Computed values

[r²SCAN+rVV10] parallel bilayer of boron phosphide on WS2 in AbA Ca stacking, sites labeled bottom to top, uppercase for anions and lowercase for cations, strained to the same lattice parameter (remark: not checked against measurements): energy relative to AbA Bc stacking = 36.03 meV per unit cell, interlayer spacing d (between the facing atomic planes) = 3.642 angstrom, electrostatic potential difference (vacuum above minus vacuum below) = 120.0 mV, rigid-layer compressional mode frequency = 48.7 cm-1, electron transfer from the bottom layer to the top layer = -5.10 ×10¹² cm⁻²